r2SCAN run on amorphous mixed oxide of indium, gallium and zinc in the atomic proportions 1:3:2, Ga atom (bonded to 4 O; 3.65 Å from the defect) at an O vacancy (charge 0; the missing O was bonded to 2 Ga and 2 Zn; nearest metals Zn at 1.5 Å, Ga at 1.5 Å, Zn at 2.3 Å, Ga at 2.3 Å and Ga at 3.5 Å) (remark: such values missed their lab check; a learned potential made the glass) finished: C_Q(⁷¹Ga) = -15.3 MHz, asymmetry ηQ of the quadrupole coupling tensor = 0.86
PBEsol run on uncovered InP(110), band of the antisymmetric deformation of CH3 bonded to Si (mixed with the antisymmetric deformation of CH3 bonded to N; 7 modes per cell) at the reacting site after the step SiMe3(NMe2) → SiMe3* + NMe2*, slab model with a cell area of 1.5 nm² (remark: the product may have lower forms) finished: harmonic freq. (intensity-weighted avg.) = 1370 cm⁻¹
HSE06 run on Pb2ZrTiO6 (space group R3m), Bi on Ti's site, with the pure elements as reservoirs (remark: a hybrid suits this metal reservoir poorly; not checked against measurements) finished: ΔHf (EF = E_VBM + Eg/2) = 7.82 eV, preferred defect charge q with the electron chemical potential at mid-gap = -1 e, energy of formation for net charge +1 with the electron chemical potential at the VBM = 6.24 eV, energy of formation for net charge -1 with the electron chemical potential at the VBM = 9.78 eV
r2SCAN+rVV10 run on one Cd atom on free-standing monolayer 1T-TiS2 with one S vacancy in the upper face, at the transition state for passing through finished: vertical displacement from the sheet midplane, upward positive = 1.57 Å, net atomic charge of Cd from Bader analysis = 0.24 e, local magnetic moment on the Cd atom from Hirshfeld partitioning = 0.00 Bohr magnetons, total magnetic moment = 2 Bohr magnetons, distance of closest approach between Cd and Ti atoms = 3.04 Å, energy cost of deforming the sheet = 2.44 eV